First-principles data

amorphous InGaZnO$_4$ with a low mass density of 5.53 g cm⁻³, O atom (bonded to 3 In and 1 Ga; 3.80 Å from the defect) at interstitial H (charge +1; as a hydroxyl; nearest metals Zn at 2.4 Å, Ga at 2.5 Å, Ga at 2.5 Å, In at 2.6 Å and In at 3.0 Å) / LAK on r2SCAN geometries (remark: such values missed their lab check; a learned potential made the glass) / electric quadrupole coupling constant C_Q of the O-17 nucleus: 2.50 MHz